First-principles data

| crystal | symmetry | system | theory | electron work function [eV] |
|---|---|---|---|---|
| RhSn4 | #68 | (110) surface, thickness t = 8.3 Å | MS-PBEl | 4.22 |